Simulation summary

Compound; Symmetry; Theory; B0 [GPa]
B4NP2As; P3m1, No. 156; SG4; 180
Fe3CoPtNi7; Pmmm, No. 47; DFT-PBEsol; 227